Simulation summary

Co2BaCsBr8 (P-1, #2) by r2SCAN+U+rVV10 shifted to the HSE06 gap => refractive index at long wavelengths 1.94, electronic permittivity 3.76, refractive index at 589 nm 1.88, birefringence at long wavelengths 0.230, birefringence at 589 nm 0.550, onset of direct absorption at 1 per μm 1.15 eV
HfGa2Al3 (P-4m2) by DFT (r2SCAN) => states at the Fermi level 0.30 per eV per atom
CrP4O11 (P21/c, #14) by hybrid DFT (HSE06) => sizes of the largest moments within atomic spheres (Cr) 3.17 μB
FeNaRb2OF5 (I4mm, #107) by r2SCAN+U => electrons per atom (filled shells, F 2p) 5.7, band centre from the valence band top (filled shells, F 2p) -2.25 eV
Rb2U2SnSe6 (C2/m) by r2SCAN+rVV10 => spin polarisation of current 100 %
SnAlAgS4 (Imma, #74) by GW (G0W0 from r2SCAN) => calculated band gap 1.50 eV
HfBe (Cmcm) by DFT (r2SCAN) => mean Bader basin volume (Hf) 17.4 Å³, mean Bader basin volume (Be) 11.0 Å³
Sc2CAs (P63/mmc, #194) by DFT (r2SCAN) => electrons per atom (filled shells, Sc 3d) 1.7, electrons per atom (filled shells, C 2p) 3.5, band centre from the Fermi level (filled shells, C 2p) -1.74 eV, electrons per atom (filled shells, As 4s) 1.7, band centre from the Fermi level (filled shells, As 4s) -10.64 eV, electrons per atom (filled shells, As 4p) 3.8
InZn5La6 (Cmmm, #65) by DFT (r2SCAN) => elastic constant (C44) 34.8 GPa, elastic constant (C55) 35.7 GPa, elastic constant (C66) 10.7 GPa
Al2Au3PdZr2 (P3m1, #156) by DFT (r2SCAN) => states at the Fermi level 0.49 per eV per atom
La8Co3Rh (Cm) by DFT (r2SCAN) => states at the Fermi level 0.73 per eV per atom
Ir4MgSi6 (I-42m, #121) by DFT (r2SCAN) => unscreened plasma energy of free electrons 3.22 eV, least unscreened plasma energy over polarisations 1.69 eV, lowest plasmon 21.25 eV, sunlight absorbed by an opaque piece 59 %, daylight through a 10 nm film 44 %, width of hyperbolic range 0.00 eV
Pd9Mn2Cr (P4/mmm, #123) by DFT (r2SCAN) => quadrupole coupling size (Mn) 0.480 MHz, highest NQR line (Mn) 0.144 MHz
V4AlSn (P4/mmm) by DFT (r2SCAN) => electrons per atom (filled shells, Sn 5p) 3.0, band centre from the Fermi level (filled shells, Sn 5p) -3.52 eV
IrRuV (Cmcm, #63), recoil-free γ-ray resonance absorption by ruthenium-99 by DFT (r2SCAN) => isomer shift against Ru metal (Ru) 0.05 mm/s, quadrupole coupling (Ru) 0.17 mm/s, field gradient Vzz (Ru) 2.16 ×10²¹ V/m², field gradient's asymmetry (Ru) 0.17
C28H28N2NiO2S4 (P-1, #2) by r2SCAN+rVV10 => volume 10.2 Å³/atom